## Ga2CuAu4 [Pbam]
r2SCAN meta-GGA results
formation energy from the elements: -0.11 eV per atom

## CuNiSc [I4mm]
rev-vdW-DF2 results
DOS within ~0.4 eV of EF: 0.699 states/eV per atom

## PtZrSe3Te [Cm]
r2SCAN+D3(BJ) results
a-axis length: 6.613 angstrom
unit-cell edge length b: 3.818 angstrom
c-axis length: 11.78 angstrom
mass density: 7.266 g/cm³
mean NN distance: 2.639 angstrom
average bond length from Zr to its 6 closest atoms: 2.700 angstrom

## Y2LaMg5 [I4/mmm]
r2SCAN meta-GGA results
atomic volume: 27.2 Å^3/atom

## AlCo2Mn [P4/mmm], neutral vacancy on the Al sublattice (V_{Al}), 32-atom cell
PBEsol+DMFT results
largest paramagnetic-state d-shell local moment at long times: 3.275 Bohr magnetons
max. d-shell μ_inst: 3.491 Bohr magnetons

## AlPt4La2Ge3 [P-4m2], neutral vacancy on the La sublattice (V_{La}), 30-atom cell
DFT (PBEsol) results
DOS within ~0.4 eV of EF: 0.552 states/eV per atom

## Sn5Ge4Si3 [Cm], neutral Si-on-Sn antisite (next to 1 Ge, 1 Si and 2 Sn), 36-atom cell
DFT (PBEsol) results
DOS within ~0.4 eV of EF: 0.161 states/eV per atom

## Ga2SrB2O7 [Cmcm], neutral vacancy on the Ga sublattice (V_{Ga}), 48-atom cell, from the pure elements
r2SCAN meta-GGA results
formation energy: 10.34 eV

## Co2Rh3Ru [P3m1], (11-20) facet, 7.9 Å film
r2SCAN meta-GGA results
specific surface energy: 2.54 J/m²

## PtNbGe [P-6m2], (11-20) facet, 12.9 Å film
HSE06 hybrid DFT results
remark: doubtful: it includes the strain energy of another functional's geometry
specific surface energy: 1.71 J/m²

## InAgGeO4 [I-4]
HSE06 hybrid DFT results
computed maximum gap around the Fermi energy: 2.217 eV
computed occupied-unoccupied gap: 2.217 eV

## Nb2ZrSi2C5 [P3m1], As incorporated on the C sublattice (As_{C}) (next to 4 Nb), 1 in 20
r2SCAN meta-GGA results
a-axis length: 3.288 angstrom
c-axis length: 14.23 angstrom
mean distance between the dopant and its 4 nearest neighbours: 2.483 angstrom
volumetric strain based on volume per atom: 2.095 %